DFT results

LDA gives As4O2Se3S (space group P1, no. 1) (remark: doubtful: it includes the strain energy of another functional's geometry) an energy of mixing ΔE_mix (reference states: As2OS2 and As2OSe2, both in space group P1) of 9.550 meV atom⁻¹.